Computed values

gas-phase reaction TaCl4(OEt) → TaHCl4 + MeCHO | transition-state theory on ωB97M-V//PBE0-D3(BJ) (remark: not checked against measurements; the saddle lies below the separated products) | log10 of the high-pressure rate constant in s⁻¹ (200 °C): -6.8 | log10 of the high-pressure rate constant in s⁻¹ (300 °C): -3.3 | log10 of the high-pressure rate constant in s⁻¹ (400 °C): -0.8
the gas-phase reaction SnH3(SMe) → SnH2 + MeSH | transition-state theory on r²SCAN-D4//PBE0-D3(BJ) (remark: not checked against measurements) | log10 of the high-pressure rate constant in s⁻¹ (200 °C): -3.7 | log10 of the high-pressure rate constant in s⁻¹ (300 °C): -0.7 | log10 of the high-pressure rate constant in s⁻¹ (400 °C): 1.4
gas-phase reaction InH2(vinyl) → InH + C2H4 | transition-state theory on PBE0-D3(BJ) (remark: not checked against measurements) | log10 of the high-pressure rate constant in s⁻¹ (200 °C): -10.3 | log10 of the high-pressure rate constant in s⁻¹ (300 °C): -6.2 | log10 of the high-pressure rate constant in s⁻¹ (400 °C): -3.3
the gas-phase reaction ZnH(SiH3) → Zn + SiH4 | transition-state theory on r²SCAN-D4//PBE0-D3(BJ) (remark: not checked against measurements) | log10 of the high-pressure rate constant in s⁻¹ (200 °C): -13.9 | log10 of the high-pressure rate constant in s⁻¹ (300 °C): -9.1 | log10 of the high-pressure rate constant in s⁻¹ (400 °C): -5.7
the gas-phase reaction SiMe(OMe)3 → SiHMe(OMe)2 + HCHO | transition-state theory on CCSD(T)//PBE0-D3(BJ) (remark: not checked against measurements) | log10 of the high-pressure rate constant in s⁻¹ (200 °C): -22.2 | log10 of the high-pressure rate constant in s⁻¹ (300 °C): -16.1 | log10 of the high-pressure rate constant in s⁻¹ (400 °C): -11.8
gas-phase reaction Si(iBu)(NMe2)3 → SiH(NMe2)3 + Me2C=CH2 | transition-state theory on CCSD(T)//PBE0-D3(BJ) (remark: not checked against measurements) | log10 of the high-pressure rate constant in s⁻¹ (200 °C): -22.5 | log10 of the high-pressure rate constant in s⁻¹ (300 °C): -16.3 | log10 of the high-pressure rate constant in s⁻¹ (400 °C): -11.9
the gas-phase reaction HfCp(OtBu)3 → HfCp(OH)(OtBu)2 + Me2C=CH2 | transition-state theory on ωB97M-V//PBE0-D3(BJ) (remark: not checked against measurements) | log10 of the high-pressure rate constant in s⁻¹ (200 °C): -15.2 | log10 of the high-pressure rate constant in s⁻¹ (300 °C): -10.3 | log10 of the high-pressure rate constant in s⁻¹ (400 °C): -6.8
gas-phase reaction BMe2(iBu) → BHMe2 + Me2C=CH2 | transition-state theory on r²SCAN-D4//ωB97M-V (remark: not checked against measurements; the saddle lies below the separated products) | log10 of the high-pressure rate constant in s⁻¹ (200 °C): -0.3 | log10 of the high-pressure rate constant in s⁻¹ (300 °C): 2.0 | log10 of the high-pressure rate constant in s⁻¹ (400 °C): 3.5
gas-phase reaction SiCl3(NiPr2) → SiHCl3 + iPrN=CMe2 | transition-state theory on r²SCAN-D4//PBE0-D3(BJ) (remark: not checked against measurements) | log10 of the high-pressure rate constant in s⁻¹ (200 °C): -15.2 | log10 of the high-pressure rate constant in s⁻¹ (300 °C): -10.2 | log10 of the high-pressure rate constant in s⁻¹ (400 °C): -6.7
gas-phase reaction PH2(NEt2) → PH2(NHEt) + C2H4 | transition-state theory on r²SCAN-D4//PBE0-D3(BJ) (remark: not checked against measurements) | log10 of the high-pressure rate constant in s⁻¹ (200 °C): -16.7 | log10 of the high-pressure rate constant in s⁻¹ (300 °C): -11.4 | log10 of the high-pressure rate constant in s⁻¹ (400 °C): -7.7
gas-phase reaction SiH2(NHtBu)2 → Si(NHtBu)2 + H2 | transition-state theory on ωB97M(2)//PBE0-D3(BJ) (remark: not checked against measurements) | log10 of the high-pressure rate constant in s⁻¹ (200 °C): -20.1 | log10 of the high-pressure rate constant in s⁻¹ (300 °C): -14.3 | log10 of the high-pressure rate constant in s⁻¹ (400 °C): -10.2
gas-phase reaction TiEtCl3 → TiHCl3 + C2H4 | transition-state theory on r²SCAN-D4//PBE0-D3(BJ) (remark: not checked against measurements; the saddle lies below the separated products) | log10 of the high-pressure rate constant in s⁻¹ (200 °C): -3.3 | log10 of the high-pressure rate constant in s⁻¹ (300 °C): -0.5 | log10 of the high-pressure rate constant in s⁻¹ (400 °C): 1.5